formula; case; functional; remark; NH2 binding energy (positive = bound) vs. the free radical, charge state 0 before and after [eV]; binding energy of NH2 (positive for bound) referenced to the free NH2 radical, E_F at the valence-band maximum of Si0.75Ge0.25 [eV]; energy to remove the bound NH2 as a free radical, with E_F at mid-gap of Si0.75Ge0.25 [eV]; NH2 dissociation energy to the free NH2 radical, Fermi level at the conduction-band edge of Si0.75Ge0.25 [eV]
Si dangling bond (backed by two O and one Si) with added NH2 near the interface of SiO2 on Si0.75Ge0.25(110) strained to Si; 1.4 Å deep in a-SiO2, measured from interface 1; r²SCAN; "one site in one model; the site was built around H, so may be tight; a lower structure may be missing; not checked against measurements"; 4.40; 4.35; 4.40; 4.40